First-principles data

Calculations on the Cu6Zn2Ge(310) surface (#63) with DFT (r2SCAN) yield a work function Φ of 4.59 eV.

Calculations on the SmPtGe(100) surface (#62) with DFT (r2SCAN) yield a work function Φ of 2.40 eV.